WOs2Al3Ge2 (P4/mmm)
functional: r2SCAN meta-GGA
V/N: 14 Å3/atom

LiAlGe2Si7As2 (R3m)
functional: r2SCAN meta-GGA
V/N: 21 Å3/atom